DFT results

compound, case, functional, remark, result
"O/2H-WS2 (adatom on a free-standing monolayer, ε_xx = ε_yy = +2%)", -, rev-vdW-DF2, -, q at E_F = E_VBM + E_g/2 0.00 e
Ir(PF3)2 + H⁻ channel of DEA to gaseous IrH(PF3)2, -, ωB97M-V//ωB97X-D3(BJ), not checked against measurements, thermochemical threshold at 0 K 2.49 eV
CH4 on amorphous HfO2 bearing 6.7 nm⁻² F, "non-dissociative adsorption, θ = 0.84 nm⁻²", r2SCAN+rVV10, "not checked against measurements; one small patch, and a learned potential made the glass; the surface is metastable, as it has a lower form", E_ads (negative for stable adsorption) -0.31 eV
an isolated pair of neutral Mn and Zn atoms, lowest electronic state found, scalar-relativistic r2SCAN, -, energy gap between the two lowest electronic configurations found at 0.3 Å 0.06 eV; energy gap between the two lowest electronic configurations found at 0.4 Å 0.80 eV; energy gap between the two lowest electronic configurations found at 0.45 Å 0.73 eV; energy gap between the two lowest electronic configurations found at 0.5 Å 0.27 eV; energy gap between the two lowest electronic configurations found at 0.6 Å 0.03 eV; energy gap between the two lowest electronic configurations found at 0.7 Å 0.16 eV
amorphous Al2O3 with 7.2 OH/nm², "MoO2Cl2 adsorbed on a full inhibitor layer of butyl(dimethylamino)dimethylsilane (bound by SiMe2(nBu)(NMe2) + H* → SiC6H15* + C2H7N; 2.7 per nm²), A = 1.11 nm² per cell", optB88-vdW//r2SCAN+rVV10, not checked against measurements; one patch of a glass that a learned potential made; the slab has a lower form, "adsorption energy for molecular (undissociated) adsorption, negative if favourable -0.57 eV"
monoclinic (P21/c) ZrO2 with Y on 6.25% of the cation sites and compensating vacancies on 1.56% of the O sites, "clamped to the polar phase's (001) plane at +2% biaxial strain, in its own lowest orientation, one quasi-random Zr30Y2O63 cell", r2SCAN+rVV10, not checked against measurements, shortest pseudocubic lattice parameter 5.178 angstrom; intermediate pseudocubic lattice constant 5.181 angstrom; longest pseudocubic lattice constant 5.386 angstrom
gaseous P(vinyl)2, name: divinylphosphorus, B2GP-PLYP-D3(BJ)//ωB97X-D3(BJ), not checked against measurements, VIE 7.35 eV; adiabatic IE 7.30 eV; vertical electron affinity EA_v 1.22 eV; adiabatic electron affinity 1.36 eV; anion VDE 1.39 eV
Ru(0001) with 4.0 Cl per nm² on its terrace, "etch step *RuO2 + *Cl → RuO2Cl(g) (the Ru is an adatom, and takes Cl from the terrace), 1.01 nm² cell", RPBE//r2SCAN+rVV10, not checked against measurements; the open-shell product is less sure, ΔE to the separated products 3.04 eV; desorption energy of the volatile product 2.78 eV; ΔE_des of the volatile product from its most stable adsorbed configuration located 2.85 eV